| crystal | space group | system | theory | remark | highest optical phonon frequency at Γ [cm^-1] |
|---|---|---|---|---|---|
| orthorhombic ZrRhPdAu | Pmmm | uniaxially strained by +0.8% along [010] | PET-MAD-S 1.6 (machine-learned potential) | without LO-TO splitting | 188 |
| tetragonal Ba3Ga2O6 | I4/mmm | at the lattice parameters of Sr3Ga2O6 | SevenNet-0 (machine-learned potential) | without LO-TO splitting | 643 |
| trigonal SnNbAsO6 | P312 | - | HSE06 | without LO-TO splitting | 779 |
| cubic NbPt3 | Pm-3m | biaxially strained by +0.5% in the (001) plane | r2SCAN | without LO-TO splitting | 164 |